compound, space group, theory, result
MnNi6Rh5, Immm, r2SCAN, Mn-3d N(E_F) per eV per Mn atom 0.35; Ni-3d N(E_F) per eV per Ni atom 0.73; Rh-4d N(E_F) per eV per Rh atom 0.91
Fe14CoZn, Cmmm, r2SCAN, mean Bader atomic volume of iron 11.7 Å3; mean Bader atomic volume of cobalt 12.2 Å3; mean Bader atomic volume of zinc 12.0 Å3
LiTaIr2, Fm-3m, r2SCAN, heat of formation -0.68 eV/atom
Cs2SrCo3F12, C2/m, r2SCAN+U, effective mass of holes at 17° to the ab-plane normal 23 m₀
CaCu2Ga, P63/mmc, r2SCAN, magnitude of the Cu quadrupole coupling constant 30.5 MHz; highest ν_NQR(Cu) 15.2 MHz; principal component of the electric field gradient at the gallium site 10.3 ×10²¹ V/m²; asymmetry parameter of the electric field gradient at Ga 0.00; magnitude of the Ga quadrupole coupling constant 42.7 MHz; highest ν_NQR(Ga) 21.4 MHz
BaFePu2N4, Cmcm, r2SCAN, on-site magnetic moment m_Fe -3.08 μ_B; on-site magnetic moment m_Pu 3.67 μ_B
Ba2Ag4InGa3, P-4m2, r2SCAN, hyperbolic bandwidth 0.00 eV; ⟨ε_2^inter⟩ (800–2500 nm) 36
Ni3RhSi4, Pm, r2SCAN, average net Bader charge per Ni atom -0.44 e; average net Bader charge per Rh atom -1.03 e; average net Bader charge per Si atom 0.59 e
KTlHg2F8, P2/m, r2SCAN shifted to the HSE06 gap, absorption threshold for vertical transitions at α = 1 μm⁻¹ 3.75 eV; calculated E_onset − E_g 0.42 eV; absorption threshold for vertical transitions at α = 10 μm⁻¹ 5.00 eV; α_direct at λ = 589 nm 0.00 per μm; theoretical maximum power conversion efficiency of a 0.5 μm thick solar cell from direct absorption 0.4 %
TlAgSeO4, I-4, r2SCAN, electron band mass 2.30 m₀
SbPS4, P21/m, r2SCAN+rVV10, principal component of the electric field gradient at the antimony site -17.5 ×10²¹ V/m²; asymmetry parameter of the electric field gradient at Sb 0.25; magnitude of the Sb quadrupole coupling constant 230 MHz; highest ν_NQR(Sb) 68.2 MHz; principal component of the electric field gradient at the phosphorus site 1.60 ×10²¹ V/m²; asymmetry parameter of the electric field gradient at P 0.19
CaAg2HgCl6, R3, r2SCAN+rVV10 shifted to the HSE06 gap, refractive index for 589 nm light polarised normal to the c axis 1.98; refractive index at 589 nm for light polarized along c 1.95
ordered Pd7Sb0.5As0.5, Amm2, r2SCAN, magnitude of the As quadrupole coupling constant 12.9 MHz; highest ν_NQR(As) 6.75 MHz
MgTcF6, P-31c, r2SCAN, net magnetic moment μ 0.00 μB/atom
Ti6MoIn5, C2/m, r2SCAN, mean Bader atomic volume of titanium 13.1 Å3; mean Bader atomic volume of molybdenum 23.7 Å3; mean Bader atomic volume of indium 24.1 Å3
Sr2NiH5, I4mm, r2SCAN, average volume per atom 12.9 Å3/atom
Tl2AsF5, Cmcm, r2SCAN+rVV10, electron effective mass for density of states calculations 0.73 m₀; conduction-band effective DOS at 300 K 1.6e+19 cm⁻³; energy offset of the second conduction band from the first 0.20 eV; hole mass 2.5 m₀; m_dh* 2.7 m₀; valence band effective density of states N_v at 300 K 1.1e+20 cm⁻³
PdAu2Bi2Sb2, C2/m, r2SCAN+rVV10, calculated E_g^SOC 0.00 eV
Sc3InO, Cmcm, r2SCAN, real permittivity ε′ at 633 nm 3.7; ε_2 at 633 nm 13
Ba6Pt2S, R-3, r2SCAN, mean Bader atomic volume of barium 47.0 Å3; mean Bader atomic volume of platinum 47.3 Å3; mean Bader atomic volume of sulfur 38.4 Å3
Ba3Zn9In2, Immm, r2SCAN, average net Bader charge per Ba atom 1.15 e; average net Bader charge per Zn atom -0.35 e; average net Bader charge per In atom -0.15 e
Ti2Pd8Ge, Immm, r2SCAN, Ti-3d N(E_F) per eV per Ti atom 0.79; Pd-4d N(E_F) per eV per Pd atom 0.19; Ge-4s N(E_F) per eV per Ge atom 0.031; Ge-4p N(E_F) per eV per Ge atom 0.26
YPd5As2, Immm, r2SCAN, heat of formation -0.66 eV/atom
C6H14ClNO, P21, r2SCAN+rVV10, mean Bader atomic volume of carbon 7.9 Å3; mean Bader atomic volume of hydrogen 6.1 Å3; mean Bader atomic volume of oxygen 14.0 Å3; mean Bader atomic volume of nitrogen 11.1 Å3; mean Bader atomic volume of chlorine 35.5 Å3